Simulation summary

- RbDy2CuS4 in Cmcm: r2SCAN+rVV10 shear elastic modulus 36 GPa, E-modulus 91 GPa
- GeSi<sub>2</sub> in No. 141: DFT (r2SCAN) shear elastic modulus 65 GPa, E-modulus 157 GPa
- gallium aluminum antimonide (GaAl<sub>6</sub>Sb<sub>7</sub>) in No. 173: r2SCAN+rVV10 shear elastic modulus 32 GPa, E-modulus 81 GPa
- lithium indium vanadium oxide (Li<sub>3</sub>InV<sub>2</sub>O<sub>8</sub>) in No. 1: DFT (r2SCAN) shear elastic modulus 19 GPa, E-modulus 50 GPa
- Cs<sub>7</sub>AsTe<sub>2</sub> in No. 11: r2SCAN+rVV10 shear elastic modulus 5 GPa, E-modulus 12 GPa
- Na5PS4Br2 in Amm2: r2SCAN+rVV10 shear elastic modulus 7 GPa, E-modulus 20 GPa
- calcium neodymium tantalum nitride (CaNd<sub>3</sub>Ta<sub>2</sub>N<sub>6</sub>) in No. 12: DFT (r2SCAN) shear elastic modulus 114 GPa, E-modulus 282 GPa
- H<sub>2</sub>Si<sub>2</sub>C<sub>2</sub>O in No. 164: DFT (r2SCAN) shear elastic modulus 43 GPa, E-modulus 103 GPa
- calcium copper beryllium silicide (CaCu<sub>2</sub>Be<sub>2</sub>Si) in No. 65: DFT-PBEsol shear elastic modulus 71 GPa, E-modulus 175 GPa
- BaLaScRuSiO3 in P4/nmm: DFT (r2SCAN) shear elastic modulus 61 GPa, E-modulus 156 GPa
- tantalum molybdenum oxide (TaMoO<sub>5</sub>) in No. 12: r2SCAN+U shear elastic modulus 51 GPa, E-modulus 139 GPa
- Ge<sub>2</sub>Si in No. 138: r2SCAN+rVV10 shear elastic modulus 51 GPa, E-modulus 125 GPa
- Hf<sub>6</sub>N<sub>2</sub>Po in No. 20: DFT-PBEsol shear elastic modulus 64 GPa, E-modulus 167 GPa
- Zr4SnC3 in P63/mmc: DFT (r2SCAN) shear elastic modulus 119 GPa, E-modulus 289 GPa
- rubidium silver platinum sulfide (RbAgPtS<sub>3</sub>) in No. 11: DFT (r2SCAN) shear elastic modulus 15 GPa, E-modulus 40 GPa
- thallium niobium oxide (Tl<sub>2</sub>Nb<sub>4</sub>O<sub>11</sub>) in No. 15: r2SCAN+rVV10 shear elastic modulus 37 GPa, E-modulus 92 GPa
- calcium actinium zirconium telluride (CaAc<sub>2</sub>ZrTe<sub>6</sub>) in No. 14: r2SCAN+rVV10 shear elastic modulus 20 GPa, E-modulus 53 GPa
- GaGe3 in I-42d: r2SCAN+rVV10 shear elastic modulus 16 GPa, E-modulus 45 GPa
- Mn2FeRh3Sb2 in P-4m2: DFT (r2SCAN) shear elastic modulus 73 GPa, E-modulus 193 GPa
- CoVTe2 in P-3m1: DFT (r2SCAN) shear elastic modulus 40 GPa, E-modulus 102 GPa
- Ca<sub>7</sub>LaCr<sub>7</sub>SiO<sub>32</sub> in No. 23: r2SCAN+U shear elastic modulus 30 GPa, E-modulus 81 GPa
- Y<sub>3</sub>Al intermetallic in No. 63: DFT (r2SCAN) shear elastic modulus 33 GPa, E-modulus 80 GPa
- SrCuZnGaS<sub>4</sub> in No. 9: DFT (r2SCAN) shear elastic modulus 30 GPa, E-modulus 76 GPa
- Sc2Mg2Ru in I4/mmm: r2SCAN+rVV10 shear elastic modulus 39 GPa, E-modulus 97 GPa